When WMoNiP3 in C2/m is calculated with r²SCAN, the Bader partial charge averaged over W sites is 1.02 e, the Bader partial charge averaged over Mo sites is 0.90 e, the Bader partial charge averaged over Ni sites is 0.19 e and the Bader partial charge averaged over P sites is -0.70 e.

When Er(ClO4)3 in P6_3/m is calculated with r²SCAN, the Bader partial charge averaged over Er sites is 2.41 e, the Bader partial charge averaged over Cl sites is 3.47 e and the Bader partial charge averaged over O sites is -1.07 e.